According to ωB97M-V//ωB97X-D3(BJ), gaseous CF3CHO (name: trifluoroacetaldehyde) has an energy of the optimised cation relative to the vertically ionised molecule of -0.43 eV.

At the ωB97M-V//ωB97X-D3(BJ) level, gaseous MeCN (name: acetonitrile) shows an energy of the optimised cation relative to the vertically ionised molecule of -0.27 eV.